Relaxed structures from a DFT study of HNMe2 adsorbed on AlN(0001), with three F for every four top Al atoms

They can include metastable forms and reference structures, such as a clean host or a free molecule. Learned potentials proposed many of the starting structures, and made any amorphous part.

A slab (Al48C2F9H16N49), relaxed in r2SCAN+rVV10 with the first 57 atoms held:
124
Lattice="10.7517 0 0 -5.3759 9.3113 0 0 0 32" pbc="T T F"
H 1.787 0.009 5
H -0.885 1.552 5
H 1.787 3.095 5
H 7.163 3.113 5
H 4.49 4.655 5
H 1.787 6.216 5
H 7.163 6.198 5
H -0.885 7.759 5
H 1.787 9.302 5
N 7.169 0.002 6.022
N 4.48 1.552 6.022
N 9.854 1.552 6.023
N 1.793 3.105 6.023
N 7.169 3.102 6.022
N -0.896 4.656 6.022
N 4.478 4.656 6.023
N -3.583 6.209 6.022
N 1.793 6.206 6.023
N -0.898 7.759 6.023
N 4.48 7.759 6.022
N -3.583 9.309 6.023
Al 3.621 0.064 6.586
Al 0.896 1.552 6.617
Al 6.199 1.552 6.586
Al 3.621 3.04 6.586
Al -1.755 3.167 6.586
Al 0.823 4.655 6.586
Al 6.272 4.656 6.617
Al -1.755 6.144 6.586
Al 3.621 6.271 6.586
Al 0.896 7.759 6.617
Al 6.199 7.759 6.586
Al 3.621 9.248 6.586
N 3.584 0 8.481
N 8.96 0 8.481
N 0.896 1.552 8.481
N 6.272 1.552 8.481
N -1.792 3.104 8.481
N 3.584 3.104 8.481
N 0.896 4.656 8.481
N 6.272 4.656 8.481
N -1.792 6.207 8.481
N 3.584 6.207 8.481
N -4.48 7.759 8.481
N 0.896 7.759 8.481
Al 1.792 0 9.069
Al 7.168 0 9.069
Al -0.896 1.552 9.069
Al 4.48 1.552 9.069
Al 1.792 3.104 9.069
Al 7.168 3.104 9.069
Al -0.896 4.656 9.069
Al 4.48 4.656 9.069
Al -3.584 6.207 9.069
Al 1.792 6.207 9.069
Al -0.896 7.759 9.069
Al 4.48 7.759 9.069
N 1.78 0.005 10.931
N 4.483 1.563 10.932
N 1.789 3.101 10.945
N 4.488 4.657 10.949
N -0.882 7.73 10.916
N 7.16 0.01 10.955
N 9.849 1.559 10.96
N 7.165 3.103 10.979
N -0.9 4.64 10.95
N 1.801 6.205 10.965
N 7.16 6.215 10.964
N 4.495 7.77 10.966
Al -1.784 9.296 11.448
Al 0.884 4.638 11.548
Al 0.895 7.772 11.538
Al 8.955 0.006 11.588
Al 0.889 1.553 11.566
Al 6.253 1.554 11.606
Al 3.582 3.108 11.562
Al 8.956 3.105 11.618
Al 6.271 4.66 11.6
Al -1.794 6.189 11.56
Al 3.615 6.214 11.555
Al -4.465 7.778 11.614
N -1.753 9.247 13.257
N 0.901 1.555 13.435
N 3.571 3.103 13.438
N 0.899 4.657 13.444
N -1.78 6.18 13.428
N 3.602 6.223 13.449
N 0.896 7.749 13.421
N 8.937 0.009 13.46
N 6.189 1.539 13.52
N -1.792 3.119 13.532
N 6.257 4.676 13.476
N -4.428 7.828 13.541
Al 1.807 6.21 13.803
Al 1.922 0.1 14.005
Al 4.336 1.491 13.996
Al -0.913 7.755 13.954
Al 9.863 1.534 14.096
Al 1.794 3.089 14.086
Al 7.125 3.106 14.118
Al 4.472 4.649 14.097
Al -0.877 4.676 14.119
Al -3.568 6.213 14.097
Al 4.49 7.797 14.122
Al 1.776 9.309 14.107
F 2.971 1.094 15.259
F -1.099 7.933 15.61
F -0.767 1.43 15.745
F 1.557 3.227 15.726
F 4.261 4.585 15.739
F 1.667 9.106 15.748
F 7.056 3.053 15.774
F -3.37 6.123 15.752
H 0.815 6.682 15.795
F 4.448 7.67 15.767
N -0.687 5.157 16.052
H -1.414 5.875 16.149
C 0.596 5.816 16.44
H 1.397 5.083 16.468
H -2.005 3.707 16.863
H -0.277 3.344 17.073
C -1.028 4.124 17.087
H 0.491 6.277 17.423
H -1.054 4.613 18.062

A slab (Al48C2F9H16N49), relaxed in r2SCAN+rVV10 with the first 57 atoms held:
124
Lattice="10.7517 0 0 -5.3759 9.3113 0 0 0 32" pbc="T T F"
H 1.787 0.009 5
H -0.885 1.552 5
H 1.787 3.095 5
H 7.163 3.113 5
H 4.49 4.655 5
H 1.787 6.216 5
H 7.163 6.198 5
H -0.885 7.759 5
H 1.787 9.302 5
N 7.169 0.002 6.022
N 4.48 1.552 6.022
N 9.854 1.552 6.023
N 1.793 3.105 6.023
N 7.169 3.102 6.022
N -0.896 4.656 6.022
N 4.478 4.656 6.023
N -3.583 6.209 6.022
N 1.793 6.206 6.023
N -0.898 7.759 6.023
N 4.48 7.759 6.022
N -3.583 9.309 6.023
Al 3.621 0.064 6.586
Al 0.896 1.552 6.617
Al 6.199 1.552 6.586
Al 3.621 3.04 6.586
Al -1.755 3.167 6.586
Al 0.823 4.655 6.586
Al 6.272 4.656 6.617
Al -1.755 6.144 6.586
Al 3.621 6.271 6.586
Al 0.896 7.759 6.617
Al 6.199 7.759 6.586
Al 3.621 9.248 6.586
N 3.584 0 8.481
N 8.96 0 8.481
N 0.896 1.552 8.481
N 6.272 1.552 8.481
N -1.792 3.104 8.481
N 3.584 3.104 8.481
N 0.896 4.656 8.481
N 6.272 4.656 8.481
N -1.792 6.207 8.481
N 3.584 6.207 8.481
N -4.48 7.759 8.481
N 0.896 7.759 8.481
Al 1.792 0 9.069
Al 7.168 0 9.069
Al -0.896 1.552 9.069
Al 4.48 1.552 9.069
Al 1.792 3.104 9.069
Al 7.168 3.104 9.069
Al -0.896 4.656 9.069
Al 4.48 4.656 9.069
Al -3.584 6.207 9.069
Al 1.792 6.207 9.069
Al -0.896 7.759 9.069
Al 4.48 7.759 9.069
N 1.788 0.011 10.929
N 9.857 1.544 10.95
N 4.472 1.562 10.935
N 1.781 3.113 10.944
N -0.872 7.727 10.927
N 7.155 0.01 10.958
N 7.157 3.101 10.978
N -0.902 4.646 10.951
N 4.486 4.656 10.95
N -3.581 6.225 10.961
N 1.805 6.207 10.96
N 4.486 7.756 10.965
Al -1.778 9.286 11.466
Al 6.236 1.542 11.581
Al 0.9 1.56 11.558
Al -1.783 3.093 11.554
Al 3.567 3.113 11.562
Al 0.887 4.663 11.583
Al 6.269 4.681 11.558
Al -1.783 6.196 11.58
Al 3.597 6.202 11.602
Al -4.473 7.788 11.591
Al 0.912 7.755 11.581
Al 3.576 9.302 11.578
N -1.739 9.241 13.281
N 0.904 1.562 13.429
N 3.538 3.11 13.437
N 6.3 4.695 13.443
N 3.561 9.297 13.448
N 6.172 1.576 13.522
N 8.942 3.067 13.452
N 0.855 4.673 13.463
N -1.775 6.183 13.474
N 3.629 6.178 13.494
N -4.433 7.85 13.492
N 0.929 7.765 13.453
Al 7.139 3.115 13.865
Al 1.921 0.101 13.992
Al 4.304 1.508 14.018
Al 9.873 1.495 14.039
Al -0.864 7.753 14.011
Al 7.159 0.003 14.117
Al 1.756 3.124 14.103
Al -0.921 4.627 14.098
Al 4.504 4.608 14.098
Al 1.813 6.208 14.079
Al -3.57 6.271 14.065
Al 4.497 7.771 14.113
F 2.935 1.117 15.264
F -0.765 1.522 15.705
F 1.503 3.303 15.746
F 4.829 4.072 15.661
F 1.798 6.241 15.737
F -3.577 6.306 15.73
F -0.987 7.999 15.654
F 7.145 0.3 15.753
F 4.553 7.789 15.762
H 8.113 2.646 15.947
N -1.21 4.245 16.042
H -0.519 3.503 16.207
H 7.409 4.349 16.162
C 8.216 3.647 16.385
H 0.1 5.722 16.817
C -0.887 5.323 17.033
H -1.633 6.107 16.962
H 8.163 3.457 17.459
H -0.894 4.886 18.032

A slab (Al48F9H9N48), relaxed in r2SCAN+rVV10 with the first 57 atoms held:
114
Lattice="10.7517 0 0 -5.3759 9.3113 0 0 0 28" pbc="T T F"
H 1.787 0.009 5
H -0.885 1.552 5
H 1.787 3.095 5
H 7.163 3.113 5
H 4.49 4.655 5
H 1.787 6.216 5
H 7.163 6.198 5
H -0.885 7.759 5
H 1.787 9.302 5
N 7.169 0.002 6.022
N 4.48 1.552 6.022
N 9.854 1.552 6.023
N 1.793 3.105 6.023
N 7.169 3.102 6.022
N -0.896 4.656 6.022
N 4.478 4.656 6.023
N -3.583 6.209 6.022
N 1.793 6.206 6.023
N -0.898 7.759 6.023
N 4.48 7.759 6.022
N -3.583 9.309 6.023
Al 3.621 0.064 6.586
Al 0.896 1.552 6.617
Al 6.199 1.552 6.586
Al 3.621 3.04 6.586
Al -1.755 3.167 6.586
Al 0.823 4.655 6.586
Al 6.272 4.656 6.617
Al -1.755 6.144 6.586
Al 3.621 6.271 6.586
Al 0.896 7.759 6.617
Al 6.199 7.759 6.586
Al 3.621 9.248 6.586
N 3.584 0 8.481
N 8.96 0 8.481
N 0.896 1.552 8.481
N 6.272 1.552 8.481
N -1.792 3.104 8.481
N 3.584 3.104 8.481
N 0.896 4.656 8.481
N 6.272 4.656 8.481
N -1.792 6.207 8.481
N 3.584 6.207 8.481
N -4.48 7.759 8.481
N 0.896 7.759 8.481
Al 1.792 0 9.069
Al 7.168 0 9.069
Al -0.896 1.552 9.069
Al 4.48 1.552 9.069
Al 1.792 3.104 9.069
Al 7.168 3.104 9.069
Al -0.896 4.656 9.069
Al 4.48 4.656 9.069
Al -3.584 6.207 9.069
Al 1.792 6.207 9.069
Al -0.896 7.759 9.069
Al 4.48 7.759 9.069
N 1.787 0.008 10.94
N 9.858 1.545 10.948
N 4.477 1.558 10.941
N 1.791 3.1 10.939
N 4.489 4.653 10.948
N -0.879 7.737 10.921
N 7.159 0.013 10.959
N 7.152 3.099 10.963
N -0.905 4.643 10.965
N 1.806 6.212 10.963
N 7.157 6.22 10.959
N 4.494 7.768 10.964
Al 0.905 4.642 11.515
Al -1.808 6.216 11.545
Al -1.783 9.296 11.489
Al 8.955 0.001 11.594
Al 0.895 1.556 11.58
Al 6.245 1.555 11.619
Al 3.581 3.107 11.573
Al 8.937 3.07 11.558
Al 6.274 4.661 11.601
Al 3.624 6.21 11.559
Al -4.469 7.784 11.619
Al 0.897 7.777 11.553
N -1.745 9.23 13.312
N 0.905 1.574 13.449
N 3.56 3.108 13.443
N 0.887 4.67 13.415
N -1.789 6.189 13.431
N 0.912 7.746 13.437
N 8.94 0.01 13.462
N 6.183 1.552 13.531
N 8.944 3.08 13.453
N 6.274 4.678 13.466
N 3.611 6.207 13.455
N -4.435 7.837 13.531
Al -0.914 4.633 13.784
Al 1.821 6.209 13.791
Al 1.91 0.103 14.029
Al 4.331 1.502 14.026
Al -0.884 7.737 14.032
Al 7.157 0.009 14.131
Al 9.864 1.532 14.106
Al 1.795 3.1 14.15
Al 7.13 3.112 14.132
Al 4.493 4.637 14.106
Al -3.585 6.223 14.13
Al 4.491 7.797 14.13
F 2.914 1.164 15.264
F -0.718 1.528 15.743
F 1.55 3.55 15.725
F 4.421 4.483 15.743
F -0.943 7.841 15.678
F 7.265 3.102 15.769
F -3.427 6.237 15.766
F 4.431 7.679 15.767
F 1.694 9.191 15.767
